Computed values

Compound & System & Method & Remark & Result \\
\hline
glassy InGaZnO₄ & Zn atom (neighbours O at 1.86, 1.87, 2.13 and 2.16 Å; nearest metal In at 2.87 Å; 2.88 Å from the defect) at an O vacancy holding two H (charge +1; as two H on metals; the missing O was bonded to 1 Ga and 2 Zn; nearest metals Zn at 1.7 Å, Zn at 2.6 Å, Ga at 3.5 Å, Zn at 3.5 Å and Zn at 3.5 Å) & LAK on r²SCAN geometries & a learned potential made the glass; this form is never the stable one in HSE06 & s contribution to the local spin moment in the PAW sphere -0.001 electrons; α minus β p-electron population in the atom's PAW sphere 0.000 electrons; d contribution to the atomic spin moment inside the PAW sphere 0.005 electrons \\
amorphous In-Ga-Zn oxide (In:Ga:Zn = 2:1:1) & Ga atom (neighbours O at 1.83, 1.84 and 1.88 Å; nearest metal Zn at 2.89 Å; 1.74 Å from the defect) at an O vacancy (charge +1; the missing O was bonded to 1 In, 1 Ga and 1 Zn; nearest metals Ga at 1.7 Å, In at 1.9 Å, Zn at 2.0 Å, Ga at 3.2 Å and Zn at 3.5 Å) & LAK on r²SCAN geometries & a learned potential made the glass; this form is never the stable one in HSE06 & s contribution to the local spin moment in the PAW sphere 0.038 electrons; α minus β p-electron population in the atom's PAW sphere 0.054 electrons; d contribution to the atomic spin moment inside the PAW sphere 0.012 electrons \\
non-crystalline In–Ga–Zn oxide with [In]:[Ga]:[Zn] = 5:1:6 & Zn atom (neighbours O at 1.90, 1.92 and 1.94 Å; nearest metal Ga at 2.69 Å; 5.12 Å from the defect) at an O vacancy holding one H (charge 0; as H on metal; the missing O was bonded to 3 In and 1 Ga; nearest metals In at 2.2 Å, Ga at 2.5 Å, In at 2.7 Å, In at 2.9 Å and Zn at 3.4 Å) & HSE06 on r²SCAN geometries & a learned potential made the glass; it may ionize in a larger cell; this form is never the stable one in HSE06 & s contribution to the local spin moment in the PAW sphere 0.036 electrons; α minus β p-electron population in the atom's PAW sphere 0.052 electrons; d contribution to the atomic spin moment inside the PAW sphere 0.017 electrons \\
non-crystalline In–Ga–Zn oxide with [In]:[Ga]:[Zn] = 1:2:1 & In atom (neighbours O at 2.09, 2.09, 2.15, 2.18, 2.24 and 2.34 Å; nearest metal Ga at 2.96 Å; 5.2 Å from the defect) at an O vacancy (charge +1; the missing O was bonded to 1 In and 2 Ga; nearest metals Ga at 1.7 Å, In at 2.7 Å, Ga at 2.9 Å, Ga at 3.0 Å and Zn at 3.1 Å) & LAK on r²SCAN geometries & a learned potential made the glass; this form is never the stable one in HSE06 & s contribution to the local spin moment in the PAW sphere 0.001 electrons; α minus β p-electron population in the atom's PAW sphere 0.001 electrons; d contribution to the atomic spin moment inside the PAW sphere 0.001 electrons \\
non-crystalline In–Ga–Zn oxide with [In]:[Ga]:[Zn] = 1:1:4 & Zn atom (neighbours O at 1.96, 2.00 and 2.07 Å; nearest metal Zn at 2.71 Å; 1.64 Å from the defect) with the most spin in its sphere at an O vacancy (charge +1; the missing O was bonded to 1 In and 2 Zn; nearest metals Zn at 1.6 Å, Zn at 1.7 Å, Zn at 2.7 Å, In at 3.0 Å and In at 3.1 Å) & r2SCAN meta-GGA & a learned potential made the glass; it may ionize in a larger cell; this form is never the stable one in HSE06 & s contribution to the local spin moment in the PAW sphere 0.075 electrons; α minus β p-electron population in the atom's PAW sphere 0.058 electrons; d contribution to the atomic spin moment inside the PAW sphere 0.001 electrons \\
non-crystalline In–Ga–Zn oxide with [In]:[Ga]:[Zn] = 1:4:1 & Zn atom (neighbours O at 1.90, 1.99, 2.01 and 2.13 Å; H at 1.74 Å; nearest metal Zn at 2.96 Å; 1.74 Å from the defect) at interstitial H (charge 0; as H on metal; nearest metals Zn at 1.7 Å, Zn at 1.8 Å, Ga at 2.9 Å, Ga at 3.0 Å and In at 3.1 Å) & r2SCAN meta-GGA & a learned potential made the glass; the structure isn't a minimum in HSE06; this form is never the stable one in HSE06 & s contribution to the local spin moment in the PAW sphere -0.010 electrons; α minus β p-electron population in the atom's PAW sphere 0.007 electrons; d contribution to the atomic spin moment inside the PAW sphere 0.078 electrons \\
non-crystalline In–Ga–Zn oxide with [In]:[Ga]:[Zn] = 1:3:2 & In atom (neighbours O at 2.07, 2.12, 2.14, 2.19 and 2.33 Å; nearest metal Ga at 3.00 Å; 2.27 Å from the defect) at an O vacancy (charge +1; the missing O was bonded to 2 In and 2 Zn; nearest metals In at 1.9 Å, In at 2.3 Å, Zn at 2.3 Å, Zn at 2.4 Å and Zn at 3.4 Å) & HSE06 on r²SCAN geometries & a learned potential made the glass; this form is never the stable one in HSE06 & s contribution to the local spin moment in the PAW sphere 0.009 electrons; α minus β p-electron population in the atom's PAW sphere 0.000 electrons; d contribution to the atomic spin moment inside the PAW sphere 0.001 electrons \\
In-Zn-O in the amorphous phase (In:Zn at. ratio 1:2) & O atom (neighbours Zn at 1.92 Å (which has 5 O), In at 2.09 Å (6 O), In at 2.14 Å (5 O), Zn at 2.14 Å (5 O); 2.5 Å from the defect) at interstitial H (charge 0; as H on metal; nearest metals Zn at 1.7 Å, In at 2.2 Å, Zn at 2.3 Å, Zn at 2.7 Å and In at 3.2 Å) & HSE06 on r²SCAN geometries & a learned potential made the glass; the structure isn't a minimum in HSE06; this form is never the stable one in HSE06 & s contribution to the local spin moment in the PAW sphere 0.002 electrons; α minus β p-electron population in the atom's PAW sphere 0.076 electrons \\
amorphous Ga2O3 & Ga atom (neighbours O at 1.86, 1.91, 1.92, 1.92 and 2.09 Å; nearest metal Ga at 2.85 Å; 3.89 Å from the defect) at an O vacancy (charge +1; the missing O was bonded to 3 Ga; nearest metals Ga at 1.6 Å, Ga at 2.8 Å, Ga at 2.9 Å, Ga at 3.2 Å and Ga at 3.3 Å) & LAK on r²SCAN geometries & a learned potential made the glass; this form is never the stable one in HSE06 & s contribution to the local spin moment in the PAW sphere 0.001 electrons; α minus β p-electron population in the atom's PAW sphere 0.000 electrons; d contribution to the atomic spin moment inside the PAW sphere 0.001 electrons \\
non-crystalline In–Ga–Zn oxide with [In]:[Ga]:[Zn] = 1:3:6 & O atom (neighbours Ga at 1.90 Å (which has 3 O), Ga at 1.91 Å (4 O), Zn at 2.03 Å (4 O), Zn at 2.36 Å (4 O); 2.59 Å from the defect) at an O vacancy (charge +1; the missing O was bonded to 2 Ga and 1 Zn; nearest metals Ga at 1.7 Å, Ga at 1.7 Å, Zn at 2.0 Å, Zn at 3.1 Å and Zn at 3.5 Å) & HSE06 on r²SCAN geometries & a learned potential made the glass; this form is never the stable one in HSE06 & s contribution to the local spin moment in the PAW sphere 0.010 electrons; α minus β p-electron population in the atom's PAW sphere 0.039 electrons \\